Computed values

At the r2SCAN+DMFT at 600 K with a fixed double counting, paramagnetic level, Mg1 Mn1 Te4 in P2_1/c, no. 14 shows a maximum single-axis long-lived local moment of the paramagnetic phase from DMFT of 4.48 Bohr magnetons.
At the r2SCAN+DMFT at 600 K, paramagnetic level, Cu1 H6 O6 Sr2 in P2_1/c, no. 14 (double counting: following, kelvin: 600) shows a maximum single-axis long-lived local moment of the paramagnetic phase from DMFT of 0.86 Bohr magnetons and a largest equal-time local moment along one axis in DMFT of 0.94 Bohr magnetons.
At the PBEsol+DMFT at 600 K with no U on the anions, paramagnetic level, Li4 O20 Ti9 in I4_1/a, no. 88 (double counting: following, bands: pbesol, kelvin: 600) shows a maximum single-axis long-lived local moment of the paramagnetic phase from DMFT of 0.07 Bohr magnetons and a largest equal-time local moment along one axis in DMFT of 1.30 Bohr magnetons.
According to r2SCAN+DMFT at 600 K, paramagnetic, Mg1 O5 V2 in Cmcm, no. 63 has a maximum single-axis long-lived local moment of the paramagnetic phase from DMFT of 1.01 Bohr magnetons.
At the r2SCAN+DMFT at 600 K, paramagnetic level, TbCrSe3 in Pnma (double counting: following, kelvin: 600) (remark: 4f moments left out) shows a maximum single-axis long-lived local moment of the paramagnetic phase from DMFT of 3.16 Bohr magnetons and a largest equal-time local moment along one axis in DMFT of 3.36 Bohr magnetons.
According to r2SCAN+DMFT at 600 K with U = 7.5 eV, paramagnetic, Cs2 F5 Mn1 in P4/mmm, no. 123 (u: 7.5, double counting: following, bands: r2scan, kelvin: 600) has a maximum single-axis long-lived local moment of the paramagnetic phase from DMFT of 3.92 Bohr magnetons and a largest equal-time local moment along one axis in DMFT of 3.96 Bohr magnetons.
According to r2SCAN+DMFT at 600 K, paramagnetic, Mg2RuO4 in P4122 (double counting: following, bands: r2scan, kelvin: 600) has a maximum single-axis long-lived local moment of the paramagnetic phase from DMFT of 1.72 Bohr magnetons and a largest equal-time local moment along one axis in DMFT of 2.06 Bohr magnetons.
According to PBEsol+DMFT at 600 K with U = 5.2 eV, paramagnetic, Fe3O4 in Cmcm (u: 5.2, double counting: following, bands: pbesol, kelvin: 600) has a maximum single-axis long-lived local moment of the paramagnetic phase from DMFT of 4.67 Bohr magnetons and a largest equal-time local moment along one axis in DMFT of 4.70 Bohr magnetons.